Calculations on Al20LaV2 (Fd-3m) with r2SCAN yield a mean La on-site force constant of 135 N/m, a mean V on-site force constant of 227 N/m and a mean Al on-site force constant of 105 N/m.
With r²SCAN+rVV10, we obtain for AsPSb2Sr6 (P2_1/c) (evaluated at temperature T = 300 K) a lattice thermal conductivity along the a axis within a single 100 nm grain of 0.53 W/m·K, a κL ∥ b (within one 100 nm grain) of 0.64 W/m·K and a lattice thermal conductivity κL of an individual 100 nm crystallite along the c axis of 0.61 W/m·K.
Calculations on GeKS4Tb (P2_1) with r²SCAN+rVV10 (remark: without LO-TO splitting) yield a highest phonon wavenumber at q = 0 (without LO–TO splitting) of 426 cm-1.
Calculations on AgAlSSe (Cc) with r2SCAN (remark: signs depend on the cell's orientation) yield a linear EO (Pockels) coefficient r51 of 1.93 pm/V, a linear EO (Pockels) coefficient r42 of -1.91 pm/V, a linear EO (Pockels) coefficient r13 of 1.85 pm/V, a linear EO (Pockels) coefficient r23 of -1.72 pm/V, a linear EO (Pockels) coefficient r53 of 0.43 pm/V and a linear EO (Pockels) coefficient r31 of 0.32 pm/V.
With HSE06+SOC, we obtain for electrons in beta-Ge3N4 (P63/m) a thermoelectric power (TEP) at 900 K with doping of 1e+18 per cubic centimetre of -470 μV/K, a thermoelectric power (TEP) at 900 K with doping of 1e+19 per cubic centimetre of -276 μV/K and a thermoelectric power (TEP) at 900 K with doping of 1e+20 per cubic centimetre of -110 μV/K.
With r2SCAN, we obtain for huntite-type thulium aluminum borate a first-neighbor distance r(B–O) of 1.37 Å, a first-neighbor distance r(Al–O) of 1.86 Å and a first-neighbor distance r(Tm–O) of 2.29 Å.
With r²SCAN+rVV10, we obtain for Se8Sn3Te (R-3m) (evaluated at temperature T = 300 K) a frequency below which phonons contribute 50% of κL of 35 cm-1 and a frequency below which phonons contribute 90% of κL of 85 cm-1.
Calculations on MgO6Ru2 (P321) (evaluated at temperature T = 300 K) with r2SCAN yield a frequency below which phonons contribute 50% of κL of 78 cm-1 and a frequency below which phonons contribute 90% of κL of 169 cm-1.
Calculations on IrLuSi (Pnma) with HSE06+SOC yield a Seebeck coefficient at zero doping and T = 300 K of -8 μV/K, a Seebeck coefficient at zero doping and T = 600 K of -12 μV/K and a Seebeck coefficient at zero doping and T = 900 K of -13 μV/K.
With r²SCAN+SOC, we obtain for Ca3SnTe4 (P4/mmm) (remark: The undoped crystal's own electrons and holes change the coefficient by 10 μV/K or more up to 10¹⁸ per cm³ at 900 K, and the second set's often at heavier doping and lower temperature too. Those values hang on the gap, and on giving electrons and holes the same relaxation time. r2SCAN usually makes a gap too narrow. HSE06 gives these bands a gap of 0.86 eV) an intrinsic Seebeck coefficient at 600 K with DOS scattering of 198 μV/K and an intrinsic Seebeck coefficient at 900 K with DOS scattering of 179 μV/K.
With r2SCAN, we obtain for Cu2SSe3SiZn (Cm) (evaluated at temperature T = 300 K) a lattice contribution to the thermal conductivity of 5.3 W/m·K, a lattice thermal conductivity κl in the absence of isotopic disorder of 5.3 W/m·K, a κ_lat (grain size 100 nm) of 2.2 W/m·K, a lattice thermal diffusivity αL of 2.8 mm²/s, a volumetric heat capacity at constant volume of 1.88 MJ/(m³ K) and a heat-capacity-weighted relative anharmonic linewidth (% of phonon frequency) of 2.4.
Calculations on BeSe2Zn (Pna2_1) (evaluated at temperature T = 300 K) with r2SCAN yield a cubic force at classical thermal amplitudes (% of harmonic) of 18, a Γ_4ph as a percentage of Γ_total for heat-carrying phonons of 8 and a percentage of lattice thermal conductivity from wave-like tunnelling of 1.
Calculations on CuAlS2 (copper aluminum sulfide) (P-4m2) with r2SCAN (remark: signs depend on the cell's orientation) yield a piezoelectric stress constant (e15) of -0.08 C/m² and a piezoelectric stress constant (e31) of -0.12 C/m².
With r²SCAN+U, we obtain for F6NiZn (R-3) (evaluated at temperature T = 300 K) a cutoff frequency for 50% of the phonon heat transport in 100 nm grains of 73 cm-1 and a cutoff frequency for 90% of the phonon heat transport in 100 nm grains of 151 cm-1.
Calculations on electron carriers in AsBePSi (I2_12_12_1) with HSE06+SOC yield a thermoelectric power (TEP) at 600 K with doping of 1e+18 per cubic centimetre of -478 μV/K, a thermoelectric power (TEP) at 600 K with doping of 1e+19 per cubic centimetre of -286 μV/K, a thermoelectric power (TEP) at 600 K with doping of 1e+20 per cubic centimetre of -138 μV/K and a thermoelectric power (TEP) at 600 K with doping of 1e+21 per cubic centimetre of -66 μV/K.
Calculations on AgGeMn2Te4 (I-42m) with r²SCAN+rVV10 yield a per-axis rms displacement of Ag atoms from equilibrium at 298 K of 0.189 Å, a per-axis rms displacement of Mn atoms from equilibrium at 298 K of 0.155 Å, a per-axis rms displacement of Ge atoms from equilibrium at 298 K of 0.135 Å and a per-axis rms displacement of Te atoms from equilibrium at 298 K of 0.148 Å.
With r2SCAN, we obtain for the Ni 2p XPS peak of delta-Al3Ni2 (P-3m1) (reference: NiAl, in space group 221) a core-level binding energy referenced to the Fermi level of 853.05 eV, a BE shift of 0.25 eV, an initial-state contribution to the core-level shift of 0.13 eV and a screening correction to the initial-state core-level shift of 0.12 eV.
With r2SCAN, we obtain for Li2CoGeS4 (Pc) a per-axis rms displacement of Li atoms from equilibrium at 298 K of 0.144 Å, a per-axis rms displacement of Co atoms from equilibrium at 298 K of 0.104 Å, a per-axis rms displacement of Ge atoms from equilibrium at 298 K of 0.096 Å and a per-axis rms displacement of S atoms from equilibrium at 298 K of 0.109 Å.
Calculations on FNSi (Pmn2_1) (evaluated at temperature T = 300 K) with r²SCAN+rVV10 yield a cubic force at classical thermal amplitudes (% of harmonic) of 12, a Γ_4ph as a percentage of Γ_total for heat-carrying phonons of 16 and a percentage of lattice thermal conductivity from wave-like tunnelling of 0.00.
With r2SCAN, we obtain for 2-manganese tetraphosphide a fixed-lattice dE_CBM/dT at 300 K of -0.17 meV/K, a zero-point renormalization of the conduction band minimum at fixed lattice parameters of -53 meV and an electron–phonon renormalisation of the conduction band minimum at 300 K with fixed lattice parameters of -80 meV.
Calculations on electron carriers in SiSe (silicon monoselenide) (Cmc2_1) with r²SCAN+SOC (remark: The undoped crystal's own electrons and holes change the coefficient by 10 μV/K or more up to 10¹⁸ per cm³ at 600 K and up to 10¹⁹ at 900 K, and the second set's often at heavier doping and lower temperature too. Those values hang on the gap, and on giving electrons and holes the same relaxation time. r2SCAN usually makes a gap too narrow. HSE06 gives these bands a gap of 1.01 eV) yield a thermoelectric power (TEP) at 900 K with doping of 1e+18 per cubic centimetre of -214 μV/K, a thermoelectric power (TEP) at 900 K with doping of 1e+19 per cubic centimetre of -371 μV/K, a thermoelectric power (TEP) at 900 K with doping of 1e+20 per cubic centimetre of -218 μV/K and a thermoelectric power (TEP) at 900 K with doping of 1e+21 per cubic centimetre of -82 μV/K.
With r2SCAN, we obtain for Mg2MoN4Sr (Pmn2_1) (evaluated at temperature T = 300 K) a cutoff frequency for 50% of the phonon heat transport in 100 nm grains of 76 cm-1 and a cutoff frequency for 90% of the phonon heat transport in 100 nm grains of 249 cm-1.
Calculations on BaMgO7Si2Sr (P2_1) (evaluated at temperature T = 300 K) with r2SCAN yield a κ_lat (a axis) of 1.9 W/m·K, a lattice thermal conductivity κl in the b direction of 3.1 W/m·K and a κL along c of 3.1 W/m·K.
With r2SCAN, we obtain for Cu2H2KO10S2 (C2/m) a lattice vibrational free energy at 50 K of 112 meV atom⁻¹, a lattice vibrational free energy at 100 K of 110 meV atom⁻¹, a lattice vibrational free energy at 200 K of 101 meV atom⁻¹, a lattice vibrational free energy at 298 K of 86 meV atom⁻¹, a lattice vibrational free energy at 600 K of 9 meV atom⁻¹ and a lattice vibrational free energy at 1000 K of -142 meV atom⁻¹.